According to r2SCAN-D4//ωB97X-D3(BJ), the gas-phase dissociative ionization e⁻ + IrCp(CO)(OH2) → IrCp(OH2)⁺ + CO + 2 e⁻ (remark: not checked against measurements) has a thermodynamic threshold energy at 0 K of 8.86 eV.

At the PBE0-D3(BJ)//ωB97X-D3(BJ) level, the gas-phase dissociative ionization e⁻ + InMe2(NiPr2) → InMe2⁺ + NiPr2 + 2 e⁻ (remark: not checked against measurements) shows a thermodynamic threshold energy at 0 K of 8.31 eV.

At the B2GP-PLYP-D3(BJ)//ωB97X-D3(BJ) level, the reaction MoO2I(g) + e⁻ → MoOI(g) + O⁻(g) (remark: not checked against measurements) shows a thermodynamic threshold energy at 0 K of 5.15 eV.

At the r2SCAN-D4//ωB97X-D3(BJ) level, the gas-phase dissociative electron attachment e⁻ + EtCp → C5H4 (SMILES [C]1C=CC=C1) + C2H5⁻ (parent molecule: ethylcyclopentadienyl radical) (remark: not checked against measurements) shows a thermodynamic threshold energy at 0 K of 4.54 eV.

At the PBE0-D3(BJ)//ωB97X-D3(BJ) level, the gas-phase dissociative ionization e⁻ + EtPO3H2 → PO(OH)2⁺ + C2H5 + 2 e⁻ (parent molecule: ethylphosphonic acid) (remark: not checked against measurements) shows a thermodynamic threshold energy at 0 K of 11.89 eV.

According to B2GP-PLYP-D3(BJ)//ωB97X-D3(BJ), the gas-phase dissociative electron attachment e⁻ + AsCl2(OtBu) → AsCl2 + OtBu⁻ (remark: not checked against measurements) has a thermodynamic threshold energy at 0 K of 1.39 eV.

At the B2GP-PLYP-D3(BJ)//ωB97X-D3(BJ) level, the gas-phase reaction e + RhF(CO)2 → Rh(CO)2 + F⁺ + 2e (remark: not checked against measurements) shows a thermodynamic threshold energy at 0 K of 21.71 eV.

At the ωB97M-V//ωB97X-D3(BJ) level, the gas-phase ion-pair formation e⁻ + PH2(NEt2) → PH2⁻ + NEt2⁺ (rearranged) + e⁻ (remark: not checked against measurements) shows a thermodynamic threshold energy at 0 K of 6.63 eV.

At the r2SCAN-D4//ωB97X-D3(BJ) level, the gas-phase dissociative electron attachment e⁻ + MoF6 → MoF5⁻ + F (remark: not checked against measurements) shows a thermodynamic threshold energy at 0 K of 1.28 eV.

According to ωB97M-V//ωB97X-D3(BJ), the gas-phase dissociative ionization e⁻ + TiCp(OH)3 → Ti(OH)3⁺ + Cp + 2 e⁻ (remark: not checked against measurements) has a thermodynamic threshold energy at 0 K of 10.24 eV.

According to ωB97M-V//ωB97X-D3(BJ), the gas-phase dissociative electron attachment e⁻ + InMe2(NHtBu) → InMe2⁻ + NHtBu (remark: not checked against measurements) has a thermodynamic threshold energy at 0 K of 1.80 eV.

According to r2SCAN-D4//ωB97X-D3(BJ), the gas-phase dissociative ionization e⁻ + MgCpH → MgH⁺ + Cp + 2 e⁻ (remark: not checked against measurements) has a thermodynamic threshold energy at 0 K of 10.59 eV.